Simulation summary

According to rev-vdW-DF2 with HSE06 band edges, a Cd_Al center in InAlP2 in P-4m2 (chemical potentials referenced to the elemental phases) (remark: not checked against measurements) has a formation energy for EF in the middle of the band gap of 1.33 eV and a ground-state defect charge for EF − EV = Eg/2 of -1 e.
At the HSE06 hybrid DFT level, an Ag_i center in MgZnSe2 in P-4m2 (ordered alloy, elemental reference states for all atomic chemical potentials) (remark: a lower state may be missing; not checked against measurements) shows a formation energy for EF in the middle of the band gap of 1.23 eV, a ground-state defect charge for EF − EV = Eg/2 of 1 e and an E_form at the VBM (q = +1) of -0.24 eV.
At the r2SCAN with HSE06 band edges level, an Al_Sn center in ordered inverse spinel dizinc stannate in P4_122 (chemical potentials referenced to the elemental phases) (remark: not checked against measurements) shows a formation energy for EF in the middle of the band gap of -2.00 eV and a ground-state defect charge for EF − EV = Eg/2 of -1 e.
According to HSE06 hybrid DFT, a Si_In center in InAl3As4 in P-43m (ordered alloy, elemental reference states for all atomic chemical potentials) (remark: not checked against measurements) has a formation energy for EF in the middle of the band gap of 0.78 eV, a ground-state defect charge for EF − EV = Eg/2 of 1 e, an E_form at the VBM (q = +1) of -0.30 eV and an E_form at the VBM (q = -1) of 3.79 eV.
According to r2SCAN with HSE06 band edges, interstitial Cr in MgZn3Se4 in P-43m (an ordered alloy, with the pure elements as reservoirs) (remark: a lower state may be missing; not checked against measurements) has a formation energy for EF in the middle of the band gap of 1.48 eV and a ground-state defect charge for EF − EV = Eg/2 of 1 e.
At the r2SCAN with HSE06 band edges level, Bi on P's site in Ga3AlP4 in P-43m (an ordered alloy, with the pure elements as reservoirs) (remark: not checked against measurements) shows a formation energy for EF in the middle of the band gap of 1.99 eV and a ground-state defect charge for EF − EV = Eg/2 of 0.00 e.
At the rev-vdW-DF2 with HSE06 band edges level, Ir on Al's site in InAl3P4 in P-43m (an ordered alloy, with the pure elements as reservoirs) (remark: not checked against measurements) shows a formation energy for EF in the middle of the band gap of 2.54 eV and a ground-state defect charge for EF − EV = Eg/2 of 0.00 e.
According to rev-vdW-DF2 with HSE06 band edges, a Zr_Sb center in orthorhombic antimony(III) selenide (at the 4c position, 5 × Se at ⟨d⟩ = 2.84 Å, Δμ = 0 for every species exchanged, relative to its elemental phase) (remark: not checked against measurements) has a formation energy for EF in the middle of the band gap of -2.67 eV and a ground-state defect charge for EF − EV = Eg/2 of 1 e.
According to r2SCAN with HSE06 band edges, a La_Si center in silicon carbodiimide nitride in Aea2 (chemical potentials referenced to the elemental phases) (remark: not converged with the cell's size; not checked against measurements) has a formation energy for EF in the middle of the band gap of 0.21 eV and a ground-state defect charge for EF − EV = Eg/2 of -1 e.